DFT results

ordered In0.5Ga0.5S (space group R3m) by DFT (LDA) → average electron effective mass 0.14 m₀
ordered K0.5Li0.5MgBi (space group P4mm) by DFT-r2SCAN → average electron effective mass 0.12 m₀
KCd2AlS4 (space group I-42m) by r2SCAN+rVV10+SOC → average electron effective mass 0.20 m₀
AsPS3 (space group Pc) by rVV10 → average electron effective mass 1.16 m₀